Calculations on CaGa3Al4 (P4/mmm) with DFT (r2SCAN) yield a Ca 3d PDOS at EF (states/eV/Ca atom) of 0.11, a Ga 4s PDOS at EF (states/eV/Ga atom) of 0.066, a Ga 4p PDOS at EF (states/eV/Ga atom) of 0.14 and an Al 3p PDOS at EF (states/eV/Al atom) of 0.11. Calculations on BaIr2Si2 (P21/c) with DFT (r2SCAN) yield a Ba 5d PDOS at EF (states/eV/Ba atom) of 0.32, an Ir 5d PDOS at EF (states/eV/Ir atom) of 0.28 and a Si 3p PDOS at EF (states/eV/Si atom) of 0.20. Calculations on Cu2 Ir1 Mg8 (C2/m, monoclinic) with DFT (r2SCAN) yield a copper electric field gradient (Vzz) of 1.65 ×10²¹ V/m², an electric field gradient asymmetry η at the copper nucleus of 0.72, a size of the Cu NMR quadrupolar coupling CQ of 8.78 MHz and a position of the highest-frequency peak in the copper NQR spectrum of 4.75 MHz. Calculations on barium metatantalate (P-31m, trigonal) with DFT (r2SCAN) yield an electron effective mass m* of 5.30 m_0. With r²SCAN+U, we obtain for F8 K1 Mo1 Sn2 (P-1, triclinic) an electron mass 7° off the ab-plane normal of 0.40 m_0, an electron effective mass in a direction tilted 12 degrees from the a axis of 2.5 m_0 and a me* at 11° from the (010) plane normal of 2.7 m_0. With r²SCAN+U, we obtain for orthorhombic dysprosium chromite a chromium electric field gradient (Vzz) of 0.87 ×10²¹ V/m², an electric field gradient asymmetry η at the chromium nucleus of 0.68, a size of the Cr NMR quadrupolar coupling CQ of 3.16 MHz and a position of the highest-frequency peak in the chromium NQR spectrum of 1.70 MHz. With DFT (r2SCAN), we obtain for β-uranium disilicide (remark: metallic, and in good metals electrons carry most of the heat) a bulk/shear modulus ratio of 1.65, a longitudinal elastic wave velocity (vl) of 4.62 km s⁻¹, a shear sound velocity of 2.67 km s⁻¹, a mean sound velocity vm of 2.97 km s⁻¹, a Debye temperature θD of 334 K and a minimum lattice thermal conductivity of 0.79 W m-1 K-1. Calculations on F5 Lu1 Mn1 (C2/c, monoclinic) with hybrid DFT (HSE06) yield a calculated minimum direct band gap of 5.41 eV. Calculations on Er1 Ho1 Se4 Tl2 (P2/m, monoclinic) with r²SCAN+rVV10 yield a hole effective mass perpendicular to the ab plane of 0.16 m_0, a mh* along a of 0.46 m_0 and a hole effective mass along the b axis of 0.46 m_0. Calculations on Au3 Bi1 Ca2 Ga4 (P-4m2, tetragonal) with DFT (r2SCAN) yield a density of states at the Fermi level of 0.31 per eV per atom. With DFT (r2SCAN), we obtain for B6 Ba7 Bi1 O18 (R-3, rhombohedral) an elastic stiffness constant C11 of 87.5 GPa, an elastic stiffness constant C12 of 34.2 GPa, an elastic stiffness constant C13 of 52.9 GPa, an elastic stiffness constant C33 of 130 GPa, an elastic stiffness constant C44 of 31.7 GPa and an elastic stiffness constant C14 of -5.8 GPa. With r²SCAN+rVV10, we obtain for K5Na3I8 (R-3m) a volume per atom of 39 Å3/atom. Calculations on Al16 Co3 Y4 (P4/mmm, tetragonal) with DFT (r2SCAN) yield an interband ε2 at 3 eV of 18 and an interband ε2 at 5 eV of 9.8. With DFT (r2SCAN), we obtain for Ga1 Pd4 Sn2 Sr1 (R-3m, rhombohedral) a number of electrons in occupied 5s states per Sn atom of 1.4, a tin 5s band centre (filled states only, Fermi level at zero) of -7.71 eV, a number of electrons in occupied 5p states per Sn atom of 2.8 and a tin 5p band centre (filled states only, Fermi level at zero) of -3.05 eV. Calculations on I6 K3 O18 Sc1 (P-1, triclinic) with DFT (r2SCAN) yield a volume per atom of 17 Å3/atom. With r²SCAN+U shifted to the HSE06 gap, we obtain for ordered Sr0.75Ca0.25VO3 (Cm, monoclinic) a calculated absorption onset relative to the band gap of 0.21 eV, a direct absorption onset at α = 10 μm⁻¹ of 2.22 eV, a 589 nm absorption coefficient due to k-conserving transitions of 0.29 per μm and an ideal solar conversion efficiency of a 0.5 micron thick PV cell without phonon-assisted absorption of 18.0 %.